GaLa₅Te₈ in I-4, neutral La vacancy (site 2 of 2), relative to the pure elements, supercell of 28 atoms
functional: HSE06
remark: doubtful: it includes the strain energy of another functional's geometry
defect formation energy: 5.93 eV

ordered Mg₀.₂₅Cd₀.₇₅Se₀.₇₅Te₀.₂₅ in P3m1, As at the Se position (site 3 of 3), on 1 of 12 sublattice sites
functional: LDA
remark: doubtful: it includes the strain energy of another functional's geometry
ΔE_sub: 1.72 eV